DFT results

[r2SCAN+rVV10] MnYCsBr6 (space group P312), (11-20) face, d_slab = 10.5 Å: electron affinity (EA) = 3.11 eV
[HSE12s] ReMo3TaS10 (space group Cm), 2D form, thickness of 2 layers (remark: doubtful): electron affinity (EA) = 4.81 eV
[LDA] In5GaTeSe5, neutral Te-on-Se antisite (site 2 of 5) in a sheet, 36-atom cell: electron affinity (EA) = 4.51 eV
[r²SCAN] ordered CdS0.4Se0.6 (space group R3m), (11-20) face, d_slab = 6.3 Å: electron affinity (EA) = 3.98 eV
[HISS] K2PtCl6-type potassium hexachlorotitanate, (1 1 1) face, d_slab = 5.6 Å: electron affinity (EA) = 4.05 eV
[HSE06] ordered Si0.5Ge0.25Sn0.25 (space group Ama2), (1 0 0) face, 10.0 Å film with H-terminated surfaces: electron affinity (EA) = 3.40 eV
[LDA] cadmium cyanamide (space group R-3m), (10-10) face, d_slab = 6.1 Å: electron affinity (EA) = 4.96 eV
[r²SCAN] CaP4 (space group P2_1/c), (0 1 0) face, d_slab = 7.7 Å: electron affinity (EA) = 3.55 eV
[r²SCAN] AgBaSeF (space group P4/nmm), (1 0 0) face, d_slab = 6.5 Å: electron affinity (EA) = 2.18 eV
[rVV10] SnGeO3 (space group P21/c), sheet, 2 layers: electron affinity (EA) = 4.23 eV
[HSE06] PbSnS2 (space group Pmmn), (010) surface, 8.8 Å film: electron affinity (EA) = 3.28 eV
[vdW-DF2] SiSbTe3 (space group R-3), sheet, 4 layers: electron affinity (EA) = 4.08 eV
[HISS] Cu2SiS3 (space group Imm2), (0 1 0) face, d_slab = 10.8 Å: electron affinity (EA) = 3.90 eV
[optB88-vdW] lutetium(III) telluride (space group R-3), (11-20) face, d_slab = 3.7 Å: electron affinity (EA) = 4.18 eV
[HSE06] Co2CuAs2O8 (space group P-1), (0 0 1) face, d_slab = 12.4 Å: electron affinity (EA) = 5.22 eV
[HSE06] Ba3Si2As4 (space group C2/c), (0 0 1) face, d_slab = 9.7 Å: electron affinity (EA) = 2.71 eV
[r²SCAN] CoAuF6 (space group P-1), 2D form, 1-layer: electron affinity (EA) = 7.28 eV
[HSE06] RhSrF6 (space group R-3m), (11-20) face, d_slab = 3.6 Å: electron affinity (EA) = 6.44 eV
[PBEsol] ordered In0.5Al0.5Te (space group R3m), (11-20) face, d_slab = 4.1 Å: electron affinity (EA) = 4.63 eV
[rev-vdW-DF2] ordered Sc2S2.5Se0.5 (space group C2/m), (0 1 0) face, d_slab = 5.5 Å: electron affinity (EA) = 4.75 eV
[WC] alpha-sodium aluminum hydride, (1 0 1) face, d_slab = 9.0 Å: electron affinity (EA) = 0.80 eV
[HISS] Zr2TiS6 (space group C2/m), sheet, 2 layers: electron affinity (EA) = 5.37 eV
[PBEsol+D3] ordered GaSe0.5S0.5, 2D form: electron affinity (EA) = 4.00 eV
[r²SCAN] Tl2Se3 (space group C2/c), (010) surface, 6.3 Å film: electron affinity (EA) = 3.63 eV
[LDA] Li2TeS3 (space group P21/c), (001) surface, 7.7 Å film: electron affinity (EA) = 4.56 eV
[LDA] AlInAsSb (space group Pmn2_1), (1 0 0) face, d_slab = 10.8 Å: electron affinity (EA) = 4.16 eV
[PBEsol+D3(BJ)] ZnCdMgSe3 (space group Imm2), (0 1 0) face, d_slab = 6.2 Å: electron affinity (EA) = 3.88 eV
[r2SCAN+rVV10] CuHg2BS4 (space group I-4), (100) surface, 10.9 Å film: electron affinity (EA) = 5.11 eV
[PBEsol] BaO3 (space group Aea2), (0 1 0) face, d_slab = 10.7 Å: electron affinity (EA) = 2.04 eV
[HSE06] cristobalite-type germania (space group P4_12_12), (1 0 0) face, d_slab = 10.0 Å: electron affinity (EA) = 4.21 eV
[LDA] PdBa2PH (space group P2_1/m), (0 1 0) face, d_slab = 4.4 Å: electron affinity (EA) = 1.72 eV
[optB88-vdW] Sn3GeS4Se4 (space group Pm), 2D form, 1-layer: electron affinity (EA) = 5.69 eV